{"formula": "Zr3Si", "sg": "Pm-3n", "xc": "r²SCAN", "magnetization M [μB/atom]": 0.17}
{"formula": "CsC2N3", "sg": "P-62m", "xc": "r²SCAN", "magnetization M [μB/atom]": 0.00}
{"formula": "LaLuO3", "sg": "R-3c", "xc": "GGA-PBE", "magnetization M [μB/atom]": 0.00}
{"formula": "Pt3CoTlO8", "sg": "No. 166", "xc": "r2SCAN+rVV10", "magnetization M [μB/atom]": 0.00}
{"formula": "PbTi3", "sg": "No. 221", "xc": "GGA-PBE", "magnetization M [μB/atom]": 0.00}
{"formula": "InPdY", "sg": "No. 189", "xc": "GGA-PBE", "magnetization M [μB/atom]": 0.00}
{"formula": "BeCo3Ti3Si2", "sg": "No. 189", "xc": "GGA-PBE", "magnetization M [μB/atom]": 0.15}
{"formula": "Ti2ScAgTe6", "sg": "No. 162", "xc": "r2SCAN+rVV10", "magnetization M [μB/atom]": 0.00}
{"formula": "AlLi2NaH6", "sg": "No. 7", "xc": "r²SCAN", "magnetization M [μB/atom]": 0.00}
{"formula": "Zr2Br3Cl", "sg": "P-6m2", "xc": "r2SCAN+rVV10", "magnetization M [μB/atom]": 0.00}
{"formula": "ZrMg", "sg": "No. 187", "xc": "r²SCAN", "magnetization M [μB/atom]": 0.00}
{"formula": "CrGaSr2O5", "sg": "No. 46", "xc": "r2SCAN+U", "magnetization M [μB/atom]": 0.00}
{"formula": "Ta2CN", "sg": "No. 160", "xc": "r²SCAN", "magnetization M [μB/atom]": 0.00}
{"formula": "ScCuBaS3", "sg": "No. 63", "xc": "r2SCAN+rVV10", "magnetization M [μB/atom]": 0.00}
{"formula": "AuCsF3", "sg": "No. 139", "xc": "r2SCAN+rVV10", "magnetization M [μB/atom]": 0.00}
{"formula": "Ir4ScErSi4", "sg": "No. 51", "xc": "GGA-PBE", "remark": "4f moments left out", "magnetization M [μB/atom]": 0.00}
{"formula": "KCuH2", "sg": "I4/mcm", "xc": "r2SCAN+rVV10", "magnetization M [μB/atom]": 0.00}
{"formula": "Mg2H7B", "sg": "No. 166", "xc": "r²SCAN", "magnetization M [μB/atom]": 0.00}
{"formula": "NbSiSe", "sg": "No. 129", "xc": "r2SCAN+rVV10", "magnetization M [μB/atom]": 0.00}
{"formula": "NbBiK2O6", "sg": "No. 46", "xc": "r²SCAN", "magnetization M [μB/atom]": 0.00}
{"formula": "Y4Ca3Te5Br8", "sg": "No. 12", "xc": "r²SCAN", "magnetization M [μB/atom]": 0.00}
{"formula": "NaBaTaReO6", "sg": "F-43m", "xc": "r²SCAN", "magnetization M [μB/atom]": 0.00}
{"formula": "rutile manganese difluoride", "xc": "r2SCAN+U", "magnetization M [μB/atom]": 0.00}
{"formula": "AlFe4VSi2", "sg": "No. 123", "xc": "r²SCAN", "magnetization M [μB/atom]": 0.00}
{"formula": "CrLiK2Br6", "sg": "No. 164", "xc": "r2SCAN+rVV10", "magnetization M [μB/atom]": 0.00}
{"formula": "GaRbO2", "sg": "No. 64", "xc": "r²SCAN", "magnetization M [μB/atom]": 0.00}
{"formula": "CoLaGe", "sg": "No. 129", "xc": "r²SCAN", "magnetization M [μB/atom]": 0.00}
{"formula": "NiSc5Si2", "sg": "No. 46", "xc": "r²SCAN", "magnetization M [μB/atom]": 0.07}
{"formula": "cesium hexafluoroarsenate", "sg": "No. 216", "xc": "HSE", "magnetization M [μB/atom]": 0.00}
{"formula": "Au5Mg2Gd3", "sg": "No. 166", "xc": "r2SCAN+rVV10", "magnetization M [μB/atom]": 0.00}
{"formula": "Ni2NaKO4", "sg": "No. 12", "xc": "r2SCAN+U", "magnetization M [μB/atom]": 0.00}
{"formula": "Nb4Co4Si7", "sg": "I4/mmm", "xc": "r²SCAN", "magnetization M [μB/atom]": 0.00}